[SCAN+rVV10] hexagonal GdInO3: largest local magnetic moment (spin contribution) = 6.833 μB
[DFT (PBEsol)] Mn2ZrWO8 (Cmmm), (010) surface, 10.5 Å film (remark: not the ground state): surface energy = 0.28 J/m^2
[DFT (PBEsol)] AuAgIn (I4mm), (110) surface, 7.6 Å film: work function = 4.57 eV
[r2SCAN meta-GGA] NiPt (I41/amd), (001) surface, 9.5 Å film (remark: doubtful): work function = 5.31 eV
[r2SCAN meta-GGA] In2VO5 (Cmcm), (001) surface, 10.3 Å film: average nearest-neighbour interatomic distance = 1.924 angstrom, slab thickness between the outermost nuclei = 8.296 angstrom, minimum interatomic distance = 1.676 angstrom
[HSE06 hybrid DFT] orthorhombic CoC4N2H4Cl2 (Cmmm, #65), 2D sheet, 2L: E_vac − E_CBM = 3.70 eV
[DFT-LDA] chalcopyrite CuBSe2, ruthenium replacing copper, site fraction 1/8 (remark: doubtful): computed largest E_g near the Fermi energy = 0.579 eV
[DFT (PBEsol)] tetragonal NiAl8 (I4/mmm, #139), neutral vacancy on the aluminum sublattice (next to 10 Al and 2 Ni), 27-site supercell, μ_Ni at the Ni-rich limit (remark: doubtful): E_form = 0.57 eV
[r2SCAN meta-GGA] tetragonal CeMo2CSi2 (P4/mmm, #123), arsenic replacing silicon, site fraction 1/8: unit-cell edge length a = 4.215 angstrom, cell parameter along the c axis = 5.349 angstrom, mean dopant-site bond length (CN = 5) = 2.597 angstrom, relative change in volume per atom = 0.418 %
[DFT (PBEsol)] Cd6S2Se3Te (P3m1), neutral Cd vacancy (site 6 of 6), 48-atom cell (remark: doubtful): computed largest E_g near the Fermi energy = 0.375 eV
[r2SCAN meta-GGA] tetragonal MnFeGa (I4mm, #107): mean density of states in a window of roughly ±0.4 eV centred on E_F = 1.016 states/eV per atom, spin polarization P close to the Fermi level = -23.44 %, largest local magnetic moment (spin contribution) = 2.783 μB
[HISS] tetragonal Cs2YbCl4 (I4/mmm, #139): computed min. direct gap = 3.430 eV